Calculated properties

HfSSe, sheet by PBE0@PBE → ionization potential (IP) 6.57 eV
half-Heusler ZrPdSn by GW (G0W0 from PBE) → calculated Eg 0.73 eV